First-principles data

Formula	Symmetry	Case	Theory	Remark	Work function [eV]
MoSi2-type Au₂Al	-	(101) facet, 15.6 Å thick	HISS	-	4.8
Al2 Os1	I4/mmm	(001) facet, 16.6 Å thick	HSE	doubtful	2.8
Nb2 Ru3 Ti1	P3̄m1	(112̄0) facet, 8.8 Å thick	rev-vdW-DF2	-	4.7
Ni6 Sc2 Si1	P3̄m1	(0001) facet, 21.2 Å thick	GGA-PBEsol	-	4.7
Sc5Co	C2/m	(100) surface, 5.1 Å film	r²SCAN	-	3.4
F1 Mn1 Se1	P3m1	2D form, 2L	HSE	doubtful	6.0
RhAg2F8	C2/m	(001) surface, 8.7 Å film	GGA-PBEsol	-	7.3
HfZr2STe5	Cm	sheet, 2 layers	rev-vdW-DF2	-	5.1